DFT results

triclinic Rb4LiSn8TeBr3Cl16 in P1 by HSEsol (remark: without LO-TO splitting) => top zone-centre optical mode 404 cm-1
hexagonal Ti3MnB8 in P6/mmm by r²SCAN => fully quasi-harmonic mean linear thermal expansivity at T = 300 K computed with r2SCAN 5.9 10⁻⁶/K, proportion of the positive part of the thermal expansion coefficient α at 300 K cancelled by phonons with Grüneisen parameter γ < 0, from the r2SCAN functional 0.00 %
tetragonal Pb12Bi2Se15 in I4/m by r²SCAN+rVV10 => K_0 48 GPa
chalcopyrite CdGeP2 in I-42d by HSE06 => total magnetic moment per atom 0.00 Bohr magnetons per atom
rock salt AlN, temperature: 300, grain: 20 by r²SCAN => maximum directional lattice thermal conductivity at 300 K from the Boltzmann transport equation with r2SCAN 75.32 W/(m K), direction-averaged phonon thermal conductivity of the isotopically pure crystal at 300 K from the Boltzmann transport equation with r2SCAN 75.37 W/(m K), four-phonon scattering rate of heat-carrying phonons normalized to their total rate at 300 K (Boltzmann equation, r2SCAN functional) 5.6 %, phonon mean-free-path at a normalised accumulated thermal conductivity of 0.5 at 300 K (Peierls–Boltzmann equation, r²SCAN) 66.1 nm, lattice thermal conductivity along the a axis at 300 K from the Boltzmann transport equation with r2SCAN 75.32 W/(m K), κ_lat,b (300 K, BTE, r2SCAN) 75.32 W/(m K); vs measured: AlN (P63mc): thermal conductivity = 170 W/(m K) (packaging ceramic)
monoclinic HfZrCu (111) surface in C2/m by r²SCAN => E_surf 2.09 J/m2
Y2WO6 in P2/c by r²SCANh, of the electrons alone, at long wavelengths => n_max − n_min 0.089, refractive index n 2.068
monoclinic CaFeF5 in P21/c by Boltzmann equation in r²SCAN+U => wave-like tunneling fraction of the lattice thermal conductivity at 300 K from the Boltzmann transport equation with r2SCAN+U 44.00 %, mean phonon Γ/ω at 300 K (r2SCAN+U BTE) 5.80 %
monoclinic ZnNi4O5 in C2/m by r²SCAN+U => formation energy -1.30 eV per atom
triclinic SmHgW2O8 in P-1 by HSE06 (remark: 4f levels left out) => calculated smallest valence-to-conduction band separation at the same k-point 3.99 eV, calculated SOC-corrected band gap 3.91 eV
Sr14Ge11N6 in Pmmn, (011) surface by r²SCAN+rVV10 => WF 2.91 eV
rhombohedral AgGe2SbTe4 in R3m by r²SCAN+rVV10 => cell volume per atom 27.3 Å^3/atom
monoclinic ZnRuS4 in P21/c by HSE06 => formation energy -0.60 eV per atom
hexagonal Ti2AlC2 in P-6m2 by r²SCAN => ρ 4.15 g/cm3, energy above the lowest-energy combination of other phases 55 meV/atom, crystal binding energy relative to isolated atoms 6.38 eV per atom, Fermi-level density of states 0.35 per eV per atom
LiBaYMgCd2Sb4 in P21/m by r²SCAN => formation energy -0.82 eV per atom
hexagonal Nb2AsSe2 in P63/mmc by r²SCAN => formation energy -0.92 eV per atom
orthorhombic WNiB2 in Pmma by r²SCAN => ρ 11.83 g/cm3, energy above the lowest-energy combination of other phases 138 meV/atom, crystal binding energy relative to isolated atoms 6.48 eV per atom, Fermi-level density of states 0.31 per eV per atom
rhombohedral Sb2SeS2 (0001) surface in R-3m by r²SCAN+rVV10 => E_vac − E_VBM 5.91 eV
rhombohedral Hf4AsN4Br2 in R3m by r²SCAN+D4 => calculated band gap 0.00 eV
cubic NiBe4Zn in F-43m by r²SCAN => line resistivity at 8 nm linewidth and 300 K (square cross-section, r2SCAN) 35.7 μΩ-cm
tetragonal Ni2Pd3 in I4/mmm, element: Ni by r²SCAN => average screening contribution to the Ni 2p3/2 shift -1.03 eV
Dy3GaO6 in Cmc21, (110) surface by r²SCAN (remark: 4f levels left out) => E_vac − E_VBM 5.62 eV
monoclinic Au2SnS2 in P21/c by r²SCAN => ρ 7.08 g/cm3, energy above the lowest-energy combination of other phases 153 meV/atom, crystal binding energy relative to isolated atoms 3.35 eV per atom
hexagonal GdTa7O19 in P-6c2 by r²SCAN (remark: the magnetic order is undecided) => highest magnetic moment on any atom 6.90 μB, saturation magnetisation μ_0M_s 0.24 T, ferromagnetic stabilization energy relative to the lowest competing magnetic order 0.0 meV per magnetic atom